We ran r2SCAN meta-GGA on Pd3AgAu4 in No. 12 and found that its partial DOS of Pd 4d states at EF per eV and Pd atom is 0.44, its partial DOS of Ag 4d states at EF per eV and Ag atom is 0.049 and its partial DOS of Au 5d states at EF per eV and Au atom is 0.096.

When C4H10Cl2N2NiO2 in No. 14 is calculated with r²SCAN+rVV10 shifted to the HSE06 gap, the lowest photon energy with direct absorption coefficient α_dir ≥ 1 μm⁻¹ is 5.98 eV, the calculated energy difference ΔE (absorption onset minus band gap) is 0.83 eV, the lowest photon energy with direct absorption coefficient α_dir ≥ 10 μm⁻¹ is 6.88 eV, the 589 nm absorption coefficient due to k-conserving transitions is 0.00 per μm and the photovoltaic efficiency limit of a 0.5 μm film from direct optical transitions is 0.0 %.

When Ba3Sb2O6 in P-1 is calculated with r2SCAN meta-GGA, the m*_DOS (electrons) is 4.5 m₀, the NC (300 K) is 2.4e+20 cm⁻³, the energy separation between the two lowest conduction bands is 0.03 eV, the valence-band hole effective mass is 11 m₀, the valence-band density-of-states effective mass is 6.5 m₀ and the effective DOS Nv (T = 300 K) is 4.1e+20 cm⁻³.

When VO2F in P1 is calculated with r2SCAN meta-GGA, the m*_DOS (electrons) is 7.3 m₀, the NC (300 K) is 4.9e+20 cm⁻³, the energy separation between the two lowest conduction bands is 0.22 eV, the valence-band hole effective mass is 7.9 m₀, the valence-band density-of-states effective mass is 10 m₀ and the effective DOS Nv (T = 300 K) is 8.1e+20 cm⁻³.

When LaMg2ZnP3 in No. 194 is calculated with r2SCAN meta-GGA, the hole effective mass in the ab plane is 0.41 m₀ and the c-axis hole mass mh,c is 5.3 m₀.

We ran r2SCAN meta-GGA on Er3Fe2Ge3 in No. 63 and found that its average Bader charge of Er is 1.49 e, its average Bader charge of Fe is -0.24 e and its average Bader charge of Ge is -1.33 e.

When Ti5Ir3 in No. 123 is calculated with r2SCAN meta-GGA, the average Bader charge of Ti is 1.09 e and the average Bader charge of Ir is -1.72 e.

When Sr6AlIr2O12 in No. 12 is calculated with r2SCAN meta-GGA, the electric field gradient Vzz at Al is -1.84 ×10²¹ V/m², the asymmetry parameter of the electric field gradient at Al is 0.03, the absolute value of eQV_zz/h at the aluminum nucleus is 6.52 MHz and the highest nuclear quadrupole resonance frequency of aluminum is 1.96 MHz.

When VW2Cr in No. 123 is calculated with r2SCAN meta-GGA, the abs. cross section per particle volume (small sphere in water, 400–700 nm) is 9.8 μm²/μm³ and the abs. cross section per particle volume (small sphere in water, 700–1350 nm) is 4.2 μm²/μm³.

When Cs3Tm2BiTe6 in C2/m is calculated with r²SCAN+rVV10 shifted to the HSE06 gap (remark: 4f levels left out), the lowest photon energy with direct absorption coefficient α_dir ≥ 1 μm⁻¹ is 2.95 eV, the calculated energy difference ΔE (absorption onset minus band gap) is 0.37 eV, the lowest photon energy with direct absorption coefficient α_dir ≥ 10 μm⁻¹ is 3.00 eV, the 589 nm absorption coefficient due to k-conserving transitions is 0.00 per μm and the photovoltaic efficiency limit of a 0.5 μm film from direct optical transitions is 4.5 %.

When CoRhGe in No. 129 is calculated with r2SCAN meta-GGA, the 4p-projected electron count per Ge site in the occupied bands is 2.9 and the germanium 4p band centre (filled states only, Fermi level at zero) is -4.42 eV.

We ran r2SCAN meta-GGA on Mg5Pt10Si16 in No. 216 and found that its CIE L* is 73, its color coordinate a* is 1, its CIELAB yellow-blue coordinate b* is -4 and its C* value in CIELAB color space is 4.

When K6InO4 in No. 186 is calculated with r2SCAN meta-GGA, the partial DOS of In 5s states at EF per eV and In atom is 0.018, the partial DOS of In 5p states at EF per eV and In atom is 0.002 and the partial DOS of O 2p states at EF per eV and O atom is 0.021.

We ran r2SCAN meta-GGA on Ta3H2 in No. 12 and found that its density of states at the Fermi level is 0.38 per eV per atom.

When Sn-119 Moessbauer spectrometry of Na2CaSnAs2 in No. 26 is calculated with r²SCAN+rVV10, the Sn IS vs. CaSnO3 or SnO2 is 2.35 mm/s, the Sn quadrupole splitting is 1.19 mm/s, the electric field gradient Vzz at Sn is -14.1 ×10²¹ V/m² and the asymmetry parameter of the electric field gradient at Sn is 0.32.

We ran r2SCAN meta-GGA on Co3NiSi4 in No. 146 and found that its imaginary part of the interband dielectric function at 3 eV is 12 and its imaginary part of the interband dielectric function at 5 eV is 13.

When Li2PbGeCl6 in R3 is calculated with r²SCAN+SOC, the valence-band spin splitting is 15 meV, the VB spin-splitting coefficient α is 0.09 eV Å, the conduction-electron spin splitting is 210 meV and the spin-splitting coefficient α for conduction electrons is 0.79 eV Å.

We ran r²SCAN+rVV10 on Np-237 Moessbauer spectrometry of K2NpSnSe4 in No. 10 and found that its Np isomer shift δ (vs. NpAl2) is 2 mm/s.

We ran r2SCAN meta-GGA on Ca3C3S in P1 and found that its 2p-projected electron count per C site in the occupied bands is 3.6, its 3p-projected electron count per S site in the occupied bands is 5.4 and its centroid of the occupied S 3p PDOS (E_VBM = 0) is -2.94 eV.

When C20H16Cl2N2O4Zn2 in No. 2 is calculated with HSE06 hybrid DFT, the calculated smallest valence-to-conduction band separation at the same k-point is 4.48 eV and the calculated electronic band gap Eg with SOC included is 4.46 eV.

When TaHPo2 in R3m is calculated with r²SCAN shifted to the HSE06 gap+SOC, the calculated energy difference ΔE (absorption onset minus band gap) is 0.46 eV, the lowest photon energy with direct absorption coefficient α_dir ≥ 10 μm⁻¹ is 1.73 eV, the 589 nm absorption coefficient due to k-conserving transitions is 22 per μm and the photovoltaic efficiency limit of a 0.5 μm film from direct optical transitions is 19.5 %.

When C15H15MnN4O5 in P-1 is calculated with r²SCAN+rVV10, the average QTAIM atomic volume of Mn is 7.9 Å³, the average QTAIM atomic volume of C is 9.2 Å³, the average QTAIM atomic volume of O is 18.1 Å³, the average QTAIM atomic volume of N is 10.6 Å³ and the average QTAIM atomic volume of H is 6.3 Å³.

When C21H14ClNO in P-1 is calculated with r²SCAN+rVV10, the atomic volume is 10.0 Å^3/atom.

When PdTi4S8 in No. 166 is calculated with r2SCAN meta-GGA, the NN Ti–S separation is 2.43 angstrom and the NN Pd–S separation is 2.57 angstrom.